Calculated properties

AgCuZnGeS4 (I-4) by DFT-PBEsol => calculated min. direct gap 0.308 eV
Pb3Sn2S4Se (R3m, no. 160), under biaxial strain of +1.6% in the (0001) plane, other dimensions fixed by DFT-HSE06 => calculated min. direct gap 0.537 eV
BaSrAl4S4Se4 (C222), at 4 GPa by DFT-HSE06 => calculated min. direct gap 4.301 eV
InGa3P3As (Amm2), -0.5% uniaxial strain along [001] by DFT-HSE06 => calculated min. direct gap 1.740 eV, strain energy 0.152 meV per atom, uniaxial stress (+ tensile, − compressive) -0.435 GPa